DFT results

3C-CSi, -1% (001) biaxial strain; PBE; D_calc 3.213 g/cm3; average nearest-neighbor distance 1.888 Å; shortest bond length from C to its first coordination sphere 1.888 Å; maximum first-shell bond length around carbon 1.888 Å; out-of-plane strain ε_⊥ for the (001) orientation 0.657 %; vs measured: unstrained CSi (cubic, F-43m): density = 3.2 g/cm³ (298 K)
Hg₂PbS₂Se (P3m1); PBE; D_calc 6.653 g/cm3; average nearest-neighbor distance 2.677 Å; cell length a 4.377 Å; c-axis length 11.31 Å; average nearest-neighbor distance at the 4-coordinate Hg site 2.668 Å
MoNa₄O₈W (F-43m), [110] axis strained uniaxially by +2.4%; r2SCAN; D_calc 4.400 g/cm3; average nearest-neighbor distance 1.950 Å; shortest bond length from Mo to its first coordination sphere 1.778 Å; maximum first-shell bond length around molybdenum 1.778 Å; ⟨ε_⊥⟩ -0.630 %
Mn₃Na₂NbO₈ (R-3m); PBEsol (remark: not the ground state); D_calc 4.364 g/cm3; average nearest-neighbor distance 2.017 Å; cell length a 6.142 Å; c-axis length 15.08 Å; average nearest-neighbor distance at the 6-coordinate Nb site 2.003 Å
CuAu-ordered InGaSb2 (P-4m2); PBE; D_calc 5.353 g/cm3; average nearest-neighbor distance 2.754 Å; cell length a 4.540 Å; c-axis length 6.443 Å; average nearest-neighbor distance at the 4-coordinate Sb site 2.785 Å
NiPt₂ (Fm-3m); PBEsol; D_calc 16.29 g/cm3; average nearest-neighbor distance 2.458 Å; cell length a 5.678 Å; average nearest-neighbor distance at the 4-coordinate Pt site 2.458 Å
Co₂MnNi₄Pd (Pmm2); PBEsol; D_calc 9.626 g/cm3; average nearest-neighbor distance 2.467 Å; cell length a 3.518 Å; b-axis length 3.542 Å; c-axis length 7.116 Å; average nearest-neighbor distance at the 12-coordinate Pd site 2.530 Å
As₂BeSi (P-6m2); rev-vdW-DF2; D_calc 4.321 g/cm3
Cs3Sb (P63/mmc); r2SCAN; D_calc 4.141 g/cm3; average nearest-neighbor distance 3.901 Å; c-axis length 6.364 Å; average nearest-neighbor distance at the 6-coordinate Sb site 3.901 Å; vs measured: Cs3Sb (cubic): density = 4.4 g/cm³
SSn₂Te (Cm); PBEsol; D_calc 6.077 g/cm3; average nearest-neighbor distance 2.938 Å; cell length a 7.386 Å; b-axis length 4.264 Å; c-axis length 7.316 Å; β (conventional cell) 109.7 °
Au₂Sb (Fd-3m); PBEsol; D_calc 14.14 g/cm3; average nearest-neighbor distance 2.936 Å; cell length a 7.853 Å; average nearest-neighbor distance at the 16-coordinate Sb site 3.292 Å
Ga2TeSe (P4/mbm); PBE; D_calc 5.463 g/cm3; average nearest-neighbor distance 2.662 Å; cell length a 8.023 Å; c-axis length 6.536 Å
O₃SnZn₂ (Imm2); PBE; D_calc 5.681 g/cm3; average nearest-neighbor distance 2.059 Å; cell length a 3.358 Å; b-axis length 10.62 Å; c-axis length 4.875 Å; average nearest-neighbor distance at the 4-coordinate Sn site 2.343 Å
FMoP (P-6m2); PBE+D3(BJ); D_calc 5.555 g/cm3; average nearest-neighbor distance 2.379 Å; cell length a 2.816 Å; c-axis length 12.71 Å; average nearest-neighbor distance at the 9-coordinate P site 2.714 Å
tausonite (O₃SrTi), -1% (001) biaxial strain; LDA; D_calc 5.367 g/cm3; average nearest-neighbor distance 2.076 Å; shortest bond length from O to its first coordination sphere 1.911 Å; maximum first-shell bond length around oxygen 1.942 Å; out-of-plane strain ε_⊥ for the (001) orientation 0.595 %; vs measured: unstrained O3SrTi (isometric, Pm-3m): density = 5.13 g/cm³ (single crystal)
CrCsF₆K (F-43m); LDA; D_calc 3.901 g/cm3; average nearest-neighbor distance 2.067 Å; cell length a 8.318 Å; average nearest-neighbor distance at the 6-coordinate Cr site 1.814 Å